formula & space group & functional & remark & ΔHf [eV atom⁻¹] \\
\hline
stannite Cu2ZnGeSe4 & I-42m & PET-OMat-S (machine-learned potential) & - & -0.36 \\
Sc₄SbTe₃S & Cm & SevenNet-l3i5 (machine-learned potential) & - & -1.30 \\
K₂NaLaF₆ & I4/m & DFT-PBEsol & - & -3.27 \\
Ni₂AgCu₄ & Imm2 & DFT-PBEsol & - & 0.08 \\
CuNiSn & P-62m & DFT-PBEsol & - & 0.02 \\
Zr₄S₅Te₃ & Pm & r²SCAN+rVV10 & doubtful: it includes the strain energy of another functional's geometry & -1.55 \\
In₅As₂Sb₃ & R-3m & DFT-HSE06 & doubtful: it includes the strain energy of another functional's geometry & -0.04 \\
LaSb₂O₄Cl & P4/mmm & N12 & - & -2.00 \\
Al₇P₅Sb₂ & R3m & r²SCAN+D3(BJ) & doubtful: it includes the strain energy of another functional's geometry & -0.50 \\
Sc₃C₂ & P-3m1 & DFT-r2SCAN & - & -0.66 \\
ZrPt₂Se₆ & C2/m & rev-vdW-DF2 & - & -0.66 \\
Hf₂Ta₆SiGe₃ & C2 & OFR2 & - & -0.44 \\
SrB2O3F2 & P31m & DFT-r2SCAN & - & -3.21 \\
Fe₄Sb₅O₁₃ & P-1 & DFT-PBEsol & not the ground state & -1.20 \\
Ti₄AgAl₅ & P4/mmm & PET-OMat-S (machine-learned potential) & - & -0.35 \\
CuHg2GaTe4 & I-42m & PET-OMat-S (machine-learned potential) & - & -0.21 \\